DFT results

Calculations on Sc3IrGa3Si2 [P-62m, #189] with r2SCAN yield a total DOS at the Fermi energy calculated with SOC of 0.24 per eV per atom.

Calculations on Ba6MgAl2 [Immm, #71] with r2SCAN yield an atomic volume of 47 Å³/atom.